Calculated properties

At the DFT (PBEsol) level, HfSi4Ti2Zr in #47 shows a ΔHf of -0.57 eV/atom.
At the DFT (PBEsol) level, Ag2CuSn in #156 (under an applied pressure of 5 GPa) shows a Fermi-surface average of vF of 9.498 10⁵ m/s.
At the DFT (PBEsol) level, GeSe4Sn in #65 shows a density of states within about 0.2 eV of the Fermi energy of 0.469 states/eV per atom.
At the r2SCAN+D3(BJ) level, B7GaP8 in #25 shows a harmonic average of the effective mass of holes over crystal directions of 0.331 m_0.
According to MS2, InN3Sc2 in #164 (under an applied pressure of 1.5 GPa) has an average electron effective mass of 0.52 m_0.
At the DFT (PBEsol) level, β-tin-type InSb in I-4m2 (-0.8% biaxial strain in the (001) plane) (remark: doubtful) shows an elastic strain energy of 1.862 meV atom⁻¹.
At the PBE+D3(BJ) level, In4Se3S in P3m1 shows a volume per atom of 28.3 Å3/atom.
According to PET-OMat-S+D3(BJ) (machine-learned potential), AlGaN2 in #156 (uniaxial strain ε = +1.5% along [1-100]) has an elastic strain energy of 2.408 meV atom⁻¹ and an axial stress under uniaxial loading (tensile positive) of 4.690 GPa.
According to PET-OMat-S (machine-learned potential), cubic Laves phase Mo2Zr ((001)-plane biaxial strain: -0.8%) has a lowest optical-branch frequency at the BZ center (negative for an imaginary mode) of 164.1 cm-1.
At the GW (G0W0 from PBEsol) level, MgS2SeZn2 in #156 ((0001)-plane biaxial strain: -1.5%) shows a calculated smallest direct gap of 2.581 eV.
According to HSE03, BaCaO6Sn2 in #38 has a calculated smallest direct gap of 3.385 eV.
At the DFT (PBE) level, FePt2Ni9 in P4/mmm (-2% uniaxial strain along [001]) shows a mean ε_trans of 0.778 %.